Simulation summary

## NbCl5 on the Si-terminated (10-12) surface of NbSi2 precovered with 16.9 Nb/nm², 1.53 nm² cell
rev-vdW-DF2 results
remark: the surface itself rearranges; the layer rearranges into a lower form than its reference; an adsorbed state may be short-lived; it may split as it lands; the layer is metastable
shortest bond between an Nb atom of the adsorbate and an Nb atom of the surface: 2.86 Å
shortest Cl–Nb bond length between adsorbate and surface: 2.39 Å
maximum Nb-Cl bond length within the adsorbate: 2.66 Å